Simulation summary

1. amorphous In-Zn oxide (In:Zn = 5:1), In atom (with a share of the trapped electrons; neighbours O at 2.19, 2.25, 2.26 and 2.29 Å; nearest metal In at 2.95 Å; 4.56 Å from the defect) at an O vacancy holding one H (charge -1; as H on metal; the missing O was bonded to 3 In; nearest metals In at 1.8 Å, In at 2.1 Å, In at 2.4 Å, In at 3.4 Å and In at 3.6 Å): LAK ΔSCF on r²SCAN geometries (remark: not checked against measurements; a learned potential made the glass; it may ionize in a larger cell; metals trap two of the electrons, and in HSE06 such forms are almost never as stable as charge +1; without the cell's charged background, about 0.2 eV higher per unit of positive charge) In 3d chemical shift in binding energy, referenced to the average of all In sites in the defect-free film -0.51 eV
2. reaction Cu(hfac)(vtms)* → Cu(CF3C(O)CC(CF3)O)(vtms)* + H* on Al-terminated θ-CuAl2(001) precovered with 21.9 Cu per nm², 1.83 nm² cell, hfac: hexafluoroacetylacetonate, vtms: vinyltrimethylsilane, SiC5H12: r²SCAN+rVV10//rev-vdW-DF2 (remark: the same calculation in rev-vdW-DF2 missed its lab check on clean surfaces' barriers; the surface itself rearranges; counts from the reactant's rearranged layer; the top may be too high, as its layer is in a higher form than the reactant's; the layer is metastable; the clean surface was searched harder than the layer; it binds differently on the clean surface) E_TS(covered) − E_TS(clean), both relative to the gas phase 0.71 eV
3. conversion of adsorbed Rh(CH2CHCH2)3 and adsorbed oxygen into adsorbed Rh(CH2CHCH2)2(CH2CHCH) and adsorbed OH on Rh(111): optB88-vdW//rev-vdW-DF2 (remark: this method puts whole depositions too far uphill) ΔE of reaction with adsorbates at infinite separation -1.50 eV
4. Si(100)-(2×1) with two H atoms per dimer, one at each end, C atom (in C4H12N2Sb; bonded to 3 H and N; one of 4 alike) of the adsorbed product of the step Si-H* + Sb(NMe2)3 → Si-Sb(NMe2)2* + HNMe2, coverage 0.85 × 10¹⁴ cm⁻²: r²SCAN ΔSCF on r²SCAN+rVV10 geometries (remark: not checked against measurements; the product may have lower forms) initial-state part of the C 1s shift (relative to C bonded to 3 H and N in gaseous Sb(NMe2)3) 0.42 eV
5. Ir thermal ALD on Ir(211) with CpIr(cod) as precursor and NH3 as co-reactant, doses: 10 Pa for 2 s then 100 Pa for 10 s, with 5 s purges, cod: 1,5-cyclooctadiene: a mean-field microkinetic model on optB88-vdW//rev-vdW-DF2 (worse than guessing on published processes) (remark: this model missed its lab check; every site acts as a step edge in the model; the precursor already loosens a ligand as it lands; the model has no sink for the precursor's carbon, so any that stays limits growth; self-limited growth) net growth per cycle of iridium at a deposition temperature of 400 °C 1.6 atoms/nm²
6. cubic Sc2O3 in Ia-3, W in an interstitial position: r²SCAN (remark: this charge state isn't settled) nearest-neighbor W-O distance (charge state +2) 2.11 Å
7. amorphous InGaO_x (In/Ga = 2/1), O atom (bonded to 4 In; 2.60 Å from the defect) at an O vacancy holding two H (charge +2; as one H on metal and a hydroxyl; the missing O was bonded to 4 In; nearest metals In at 2.1 Å, In at 2.2 Å, In at 2.5 Å, In at 2.6 Å and Ga at 3.6 Å): LAK on r²SCAN geometries (remark: such values missed their lab check; a learned potential made the glass) ¹⁷O QCC (C_Q) 3.58 MHz
8. hydroxylated (-111)-oriented monoclinic HfO2 surface with 2.3 × 10¹⁴ terminal and 2.3 × 10¹⁴ bridging OH per cm², band of the bend of OH bonded to two Hf (the lower in wavenumber of 2 such; one mode per cell) at the reacting site before the step O-H* + GaEt3 → O-GaEt2* + C2H6, lateral cell size 1.3 nm²: rev-vdW-DF2 (remark: not checked against measurements) I_IR per cell (E ⊥ surface) 29 km/mol
9. Ge adatom on W(100): transition-state theory on r²SCAN+rVV10 (remark: this method missed its lab check on barriers; the slab's magnetism may be an artefact; the prefactor is assumed, and may be tenfold off) per-path rate constant for adatom exchange with a surface atom at 25 °C 2.5e-27 s⁻¹, per-path rate constant for adatom exchange with a surface atom at 100 °C 2e-19 s⁻¹, per-path rate constant for adatom exchange with a surface atom at 250 °C 2.1e-10 s⁻¹, per-path rate constant for adatom exchange with a surface atom at 400 °C 2.1e-05 s⁻¹
10. dehydrated amorphous SiO2 with strained, exposed Si sites and 1.4 free OH/nm², N atom (bonded to 2 C and Zr, and to Si of the surface) of intact adsorbed Zr(NEtMe)4, coverage 0.69 × 10¹⁴ cm⁻²: r²SCAN on r²SCAN+rVV10 geometries (remark: one small patch, and a learned potential made the glass; the surface is metastable, as it has a lower form; at best metastable, as a reacted form is lower) ground-state Bader charge of N -1.46 e, Bader charge on core-ionised N, counting the hole's positive charge -1.30 e, screening electrons gained by the adsorbate with the core hole (Bader count, which overstates charge transfer) 0.15
11. cation-deficient rocksalt Zn0.67Mg0.33O with 4.17% Zr and 4.17% compensating vacancies on the cation sublattice, cell and ions relaxed to zero stress, single Zn28Mg16Zr2O48 SQS cell: r²SCAN (remark: the same calculation in HSE06 missed its lab check) calculated band gap (counting any defect levels) 2.49 eV
12. diamond(111), with one H on each top C atom, after replacing 13.7 H per nm² by F, lateral cell area of 0.88 nm²: r²SCAN+rVV10 (remark: this method missed its lab check on level shifts) shift of the vacuum level from the unmodified surface, relative to the potential deep in the slab 3.71 eV
13. MgO in Fm-3m, B on Mg's site next to a vacancy of Mg, charge -1, atom: Mg with 6 O at 2.02 to 2.53 Å, 3.9 Å from the defect: r²SCAN ΔSCF (remark: such values missed their lab check, which had only other elements; the frozen core may make Mg's shifts 10 to 20% too large) change in magnesium 2p binding energy from its perfect-crystal value 0.20 eV, Mg 2p BE shift due to initial-state effects, relative to the perfect lattice 0.20 eV, ΔE_B(Mg 2p) due to final-state effects (vs. the pristine host) 0.00 eV
14. gaseous Mo(CF3)Cl5, name: pentachloro(trifluoromethyl)molybdenum: binary-encounter-Bethe (BEB) theory on G0W0 levels//ωB97X-D3(BJ) (remark: not checked against measurements) σ_ion (total, electron impact, 100 eV) 25.8 Å², σ_ion (total, electron impact, 200 eV) 20.9 Å², σ_ion (total, electron impact, 500 eV) 12.5 Å², σ_ion (total, electron impact, 1000 eV) 7.66 Å²
15. H diffusion along the Si-terminated 3C-SiC(111)/Cu(111) coincidence interface, near-coincidence 13:9 cell, rotated through 13.9°, SiC layer under -1.4% and -1.4% in-plane strain: r²SCAN (remark: this method missed its lab check; an idealized interface) H interstitial migration barrier along [-101] 0.39 eV, H interstitial migration barrier along [1-21] 0.39 eV
16. bare InP (110) substrate, O atom (bonded to P of the surface) of reacted N2O (split into N2 (with no bond to the surface) and O (on P)), coverage 0.68 × 10¹⁴ cm⁻²: r²SCAN+rVV10 (remark: other products may be lower) length of the O-P bond to the substrate 1.51 Å, perpendicular height above the outermost heavy atom of the adsorbate-free substrate 1.0 Å
17. GaN, Ga-site Os, charge +3, spin 1, about C3v symmetry, nucleus: Ga with 4 N at 1.91 to 2.07 Å, 3.27 Å from the atom with the most spin, mean of 6 alike: PBEsol on HSE06 geometries (remark: the isotropic part lacks core polarization) ⁶⁹Ga isotropic hyperfine coupling 24.0 MHz, axial hyperfine coupling constant b of ⁶⁹Ga (with A∥ = a + 2b) 4.00 MHz
18. NH3-promoted aqueous-phase hydrolysis of the Si-Ge linkage in the SiH(GeH3)(OH)-GeH3 cluster representing SiGe, microsolvated by 3 extra waters, 1 mol/L etchant, associative route: B3LYP-D4/C-PCM (remark: this method missed its lab check; ωB97M-V's barriers for Ge and SiGe are far above those from measured etch rates) Gibbs free energy rise ΔG (25 °C, between the two barrier-defining points of ωB97M-V) 61.1 kJ mol⁻¹
19. Bi3SbTe6 in R-3m, K in an interstitial position, ordered alloy, at the chemical-potential limit that minimizes the defect formation energy, μ_K = -2.13 eV referenced to the element: r²SCAN+rVV10 with HSE06 band edges (remark: a lower state may be missing; not converged with the cell's size; not checked against measurements) ΔE_f(q = +1) with the Fermi energy at the VBM 1.00 eV, formation energy (E_F = E_g/2) 1.35 eV
20. reaction Co(Me-amd)2* → Co(CH3NC(CH2)NCH3)(Me-amd)* + H* on Si-terminated CoSi2(111) precovered with 8.1 Cl per nm², 1.49 nm² cell, Me-amd: N,N'-dimethylacetamidinate: harmonic transition-state theory on rev-vdW-DF2 (remark: this method missed its lab check on clean surfaces' barriers; the surface itself rearranges; may be too fast, as any rise to the separated fragments isn't counted) log10 of the reactive sticking coefficient at 300 °C, neglecting site blocking by the layer -14.8
21. polar orthorhombic (Pca21) HfO2 with Gd on 12.5% of the cation sites and compensating vacancies on 3.12% of the O sites, (001) film, +2% epitaxial strain, one Hf28Gd4O62 SQS supercell: PBEsol (remark: not checked against measurements; 4f levels left out) calculated band gap (counting any defect levels) 3.79 eV
22. homogeneous gas-phase protolytic reaction between Hf(NH2)2F2 and NH3 producing Hf(NH2)3F and HF: collision-limit rate theory on CCSD(T)//ωB97X-D3(BJ) (remark: the same calculation in ωB97M-V missed its lab check on rates; no saddle was found, and the real rate may be far lower) upper bound on log10(k_∞/cm³ molecule⁻¹ s⁻¹) at 100 °C -25.1, upper bound on log10(k_∞/cm³ molecule⁻¹ s⁻¹) at 200 °C -21.7, upper bound on log10(k_∞/cm³ molecule⁻¹ s⁻¹) at 300 °C -19.5, upper bound on log10(k_∞/cm³ molecule⁻¹ s⁻¹) at 400 °C -17.9
23. AlN(10-10) fully covered by NH2 on the top Al sites and H on the top N sites, one per site, reaction N-H* + AlHMe2 → N-AlMe2* + H2 (first ligand exchange), 0.93 nm² slab cell: transition-state theory on RPBE//r²SCAN+rVV10 (remark: r2SCAN+rVV10 missed its lab check on barriers) log10 of the number of barrier crossings per second per free site from the gas at 1 Torr, 400 °C -1.3, log10(k/s⁻¹) from the adsorbed state at 100 °C 3.6, log10(k/s⁻¹) from the adsorbed state at 200 °C 5.5, log10(k/s⁻¹) from the adsorbed state at 300 °C 6.8, log10(k/s⁻¹) from the adsorbed state at 400 °C 7.7
24. amorphous InZnO_x (In/Zn = 1/1), In atom (with a share of the trapped electrons; neighbours O at 2.13, 2.18, 2.22, 2.25 and 2.62 Å; nearest metal Zn at 2.74 Å; 1.96 Å from the defect) at an O vacancy (charge 0; the missing O was bonded to 3 In and 1 Zn; nearest metals Zn at 1.6 Å, In at 2.0 Å, In at 2.0 Å, In at 2.9 Å and In at 3.1 Å): HSE06 ΔSCF on r²SCAN geometries (remark: not checked against measurements; a learned potential made the glass) In 3d chemical shift in binding energy, referenced to the average of all In sites in the defect-free film -0.16 eV
25. β-Ga2O3 in C2/m, Zn-Al pair (Zn_Ga–Al_Ga), charge -1, on the Ga site with 6 O at 1.94 to 2.07 Å, atom: Zn with 6 O at 1.99 to 2.23 Å, part of the defect: PBEsol ΔSCF on r²SCAN geometries (remark: such values missed their lab check, which had only other elements) Zn 2p core-level shift with respect to Zn_Ga in the -1 charge state 0.04 eV
26. amorphous indium gallium zinc oxide with an atomic ratio of In:Ga:Zn = 2:1:3, nearest metal to an H on metal at an O vacancy holding one H (charge +1): r²SCAN (remark: such values missed their lab check; a learned potential made the glass) mean absolute ⁷¹Ga NQCC (C_Q) across 4 sites where that atom is Ga 17.1 MHz, lowest absolute value of e²qQ/h (C_Q) for ⁷¹Ga among 4 such sites occupied by gallium 9.2 MHz, maximum magnitude of C_Q(⁷¹Ga) over 4 such Ga sites 27.6 MHz, 1σ scatter in the magnitude of C_Q(⁷¹Ga) over 4 sites occupied by Ga 7.8 MHz
27. Mo3Si in Pm-3n, Mo-site Re, chemical-potential range limited by precipitation of the pure elements or by vacancies forming spontaneously, without other compounds as competing phases: optB86b-vdW on r²SCAN geometries (remark: not checked against measurements) defect formation energy of dissolved Re, Mo-rich chemical potentials, bulk Re reference 0.47 eV, defect formation energy of dissolved Re, Si-rich chemical potentials, bulk Re reference 0.07 eV
28. layered hexagonal (held flat) AlN with Mg on 16.7% of the cation sites and Si on 16.7% of the cation sites, clamped to the wurtzite phase's (0001) plane at 0% biaxial strain, one quasi-random Al32Mg8Si8N48 cell: LDA (remark: not checked against measurements) total energy difference with respect to the wurtzite-phase film 401.0 meV per formula unit
29. AlH(CH3)2 on Al/Rh-terminated RhAl(110) with 7.9 preadsorbed CH3 per nm², simulation cell of 1.01 nm² in the surface plane: rev-vdW-DF2 d(Al–C) in the adsorbate 1.97 Å, d(Al–H) in the adsorbate 1.61 Å
30. reaction Co(acac)3* → Co(CH3C(O)CHC(CH2)O)(acac)2* + H* on Co/Si-terminated CoSi(100) precovered with 2.6 CH3 per nm², 1.56 nm² cell, acac: acetylacetonate: r²SCAN+rVV10//rev-vdW-DF2 (remark: the same calculation in rev-vdW-DF2 missed its lab check on clean surfaces' barriers; the slab's lower magnetic state isn't used) activation barrier relative to the adsorbed reactant 0.54 eV, E_TS(covered) − E_TS(clean), both relative to the gas phase 0.22 eV
31. aqueous-phase Si–O bond scission by H3PO4 + H3O⁺ in the SiO2 model cluster SiF3-OSiH3, explicit solvation by 3 extra waters, 1 molar etchant in preassociated form, associative channel: LC-ωPBE-D3(BJ)/SMD//B3LYP-D4 (remark: this method missed its lab check; no saddle was found, so a constrained structure stands in for it) relative Gibbs energy of TS3 (Si-O scission, 25 °C, separated reactants = 0) 58.7 kJ mol⁻¹
32. reduced-density amorphous InGaZnO4 (ρ = 4.75 g cm⁻³), O atom (neighbours In at 2.05 Å (which has 4 O), In at 2.10 Å (5 O), In at 2.14 Å (3 O); 2.82 Å from the defect) at an O vacancy holding one H (charge 0; as H on metal; the missing O was bonded to 2 In and 1 Ga; nearest metals Ga at 1.8 Å, In at 2.3 Å, Zn at 2.9 Å, In at 3.0 Å and Ga at 3.1 Å): HSE06 on r²SCAN geometries (remark: a learned potential made the glass; this form is never the stable one in HSE06) s-channel spin population in the atom's projector augmented-wave sphere 0.013 electrons, n_p↑ − n_p↓ within the atomic PAW sphere 0.067 electrons